Calculated properties

According to r2SCAN+rVV10, Nb2CAs MAX phase has a volumetric mass density of 7.93 g/cm³, an energy relative to competing phases of -7 meV atom⁻¹, a crystal binding energy relative to isolated atoms of 6.86 eV/atom and a DOS(EF) of 0.33 per eV per atom. When it is measured, the density is 8.025 g/cm³ (theoretical density from lattice parameters).
At the r²SCAN level, CaAl2S4 (space group I-4) shows a volumetric mass density of 2.28 g/cm³, an energy relative to competing phases of 49 meV atom⁻¹ and a crystal binding energy relative to isolated atoms of 4.60 eV/atom.
According to r²SCAN, LiOCN (lithium cyanate) (space group R3m, rhombohedral) has a volumetric mass density of 1.89 g/cm³, an energy relative to competing phases of 104 meV atom⁻¹ and a crystal binding energy relative to isolated atoms of 5.28 eV/atom.
According to r²SCAN, gallium(III) antimonide-I has a volumetric mass density of 5.52 g/cm³, an energy relative to competing phases of -235 meV atom⁻¹ and a crystal binding energy relative to isolated atoms of 2.93 eV/atom. Measurements on it find a density of 5.6 g/cm³ and a cohesive energy of 2.96 eV per atom (heats of formation).
According to r2SCAN+rVV10, (H3O)H2OF (space group P21/m, monoclinic) has a volumetric mass density of 1.55 g/cm³ and a crystal binding energy relative to isolated atoms of 3.51 eV/atom.
At the r²SCAN level, Al3BS6 (space group C2, monoclinic) shows a volumetric mass density of 2.42 g/cm³ and a crystal binding energy relative to isolated atoms of 4.44 eV/atom.
At the GGA-PBEsol level, Zr3ReIn2 (space group P4/mmm) shows a volumetric mass density of 9.40 g/cm³ and a DOS(EF) of 0.50 per eV per atom.
According to r²SCAN, Nb9O21(PO4) (space group I-4) has a volumetric mass density of 4.48 g/cm³, an energy relative to competing phases of -8 meV atom⁻¹ and a crystal binding energy relative to isolated atoms of 6.64 eV/atom.
At the r²SCAN level, MgRh5Hg2B2 (space group P4/mbm, tetragonal) shows a volumetric mass density of 11.62 g/cm³, an energy relative to competing phases of 145 meV atom⁻¹, a crystal binding energy relative to isolated atoms of 4.43 eV/atom and a DOS(EF) of 0.35 per eV per atom.
According to r2SCAN+rVV10, RbLiTlAsO4 (space group Cmc21, orthorhombic) has a volumetric mass density of 5.53 g/cm³, an energy relative to competing phases of 32 meV atom⁻¹ and a crystal binding energy relative to isolated atoms of 4.12 eV/atom.
According to optB86b-vdW, GeCl2 (germanous chloride) (space group P21/c, monoclinic) has a volumetric mass density of 2.93 g/cm³.
According to r²SCAN, antiperovskite Lu3InN (space group Pm-3m, cubic) has a volumetric mass density of 10.75 g/cm³, an energy relative to competing phases of -67 meV atom⁻¹, a crystal binding energy relative to isolated atoms of 5.18 eV/atom and a DOS(EF) of 0.37 per eV per atom.
According to r2SCAN+rVV10, K2MgSnI6 (space group R3, rhombohedral) has a volumetric mass density of 3.88 g/cm³ and a crystal binding energy relative to isolated atoms of 2.74 eV/atom.
At the r2SCAN+rVV10 level, Cs3PtGe4 (space group Pmmn, orthorhombic) shows a volumetric mass density of 5.30 g/cm³, an energy relative to competing phases of 41 meV atom⁻¹, a crystal binding energy relative to isolated atoms of 3.42 eV/atom and a DOS(EF) of 0.18 per eV per atom.
According to r²SCAN, HfReN (space group P4/nmm, tetragonal) has a volumetric mass density of 16.51 g/cm³, an energy relative to competing phases of -9 meV atom⁻¹, a crystal binding energy relative to isolated atoms of 7.52 eV/atom and a DOS(EF) of 0.33 per eV per atom.
According to r²SCAN, CaNb2AlC2 (space group P63/mmc) has a volumetric mass density of 5.03 g/cm³, a crystal binding energy relative to isolated atoms of 5.92 eV/atom and a DOS(EF) of 0.48 per eV per atom.